DFT results

Crystal & Symmetry & Case & Theory & Remark & Result \\
\hline
hexagonal La$_2$O$_3$ & - & -1.5% biaxial strain in the (11-20) plane & DFT (PBE) & doubtful & CBM effective mass 1.42 m₀ \\
CoNiB & Ima2 & -1.6% biaxial strain in the (001) plane & DFT (PBEsol) & - & volume 8.2 Å³/atom \\
Rb$_3$Ge$_3$Br$_2$ClI$_6$ & Cm & -1.5% biaxial strain in the (001) plane & DFT (PBE) & - & harmonic average of the effective mass of holes over crystal directions 0.060 m₀ \\
ordered W$_{0.5}$Mo$_{0.5}$Si$_2$ & C2/m & -1.5% uniaxial strain along [001] & DFT (PBEsol) & - & density of states within about 0.2 eV of the Fermi energy 0.091 states/eV per atom; energy relative to the unstrained structure 3.677 meV atom⁻¹; σ (uniaxial, tension positive) -5.917 GPa \\
HfW$_2$S$_3$Se$_3$ & - & isolated sheet, +0.5% biaxial strain in its plane & r2SCAN meta-GGA & - & energy relative to the unstrained structure 0.742 meV atom⁻¹; avg. in-plane σ$_{2D}$ (tension > 0) 0.725 N/m \\
Sc$_2$BiAlO$_6$ & R3 & -1% uniaxial strain along [0001] & DFT (PBEsol) & - & energy relative to the unstrained structure 0.641 meV atom⁻¹; σ (uniaxial, tension positive) -1.620 GPa \\
MnIrGa$_2$ & P4/mmm & - & PET-OMat-S (machine-learned potential) & - & elastic stiffness coefficient c$_{44}$ 56.55 GPa; Hill-averaged Poisson ratio 0.327; polycrystalline longitudinal elastic wave velocity v$_l$ 4.163 km s⁻¹; transverse sound velocity v$_t$ of the polycrystalline aggregate 2.110 km s⁻¹; Θ$_D$ (elastic) 291.5 K \\
RuTa$_2$NbO$_8$ & Cmmm & - & DFT (PBEsol) & - & crystallographic density D$_x$ 8.311 g/cm³; nearest-neighbor distance averaged over all atoms 2.002 Å; unit-cell parameter a 6.852 Å; unit-cell parameter b 6.856 Å; c lattice constant 5.817 Å; ⟨d$_{NN}$⟩ (Ta site, 6-fold coordination) 2.015 Å \\
Ba2Hf2SiCl5 & Immm & - & PET-OMAD-S (machine-learned potential) & - & volume 25.3 Å³/atom \\
NbTa$_5$IrPt & Pmm2 & - & revPBE & - & calculated E$_g$ 0.00 eV \\
YScAlN$_3$ & I4mm & - & DFT (PBEsol) & - & E$_f$ -1.55 eV atom⁻¹ \\
NiAgSn$_8$ & C222 & - & SevenNet-l3i5 (machine-learned potential) & without LO-TO splitting & highest Γ-point phonon frequency 139 1/cm \\
In2ClI & Amm2 & +1.5% uniaxial strain along [010] & rev-vdW-DF2 & - & calculated minimum direct band gap 1.236 eV \\
ordered Si$_{0.5}$Ge$_{2.5}$N$_4$ & Pm & +0.75% biaxial strain in the (001) plane & DFT (PBEsol) & - & volume 12.1 Å³/atom \\
Ta$_2$Al$_3$C$_4$ & P6$_3$/mmc & - & r2SCAN meta-GGA & - & E$_f$ -0.41 eV atom⁻¹ \\
Sr$_2$BiTaO$_6$ & R$\bar{3}$ & +2% biaxial strain in the (0001) plane & HSE06 hybrid DFT & - & calculated minimum direct band gap 3.311 eV \\